At the r²SCAN-L level, La4PdPt3Si4 (P1) (P1 order) shows a density of states within about 0.4 eV of the Fermi level of 0.642 states/eV per atom.